When pseudobrookite-type cobalt dititanate is calculated with r²SCAN+U, the energy above hull (E_hull) is 0.0 meV/atom and the theoretical density is 4.24 g/cm³.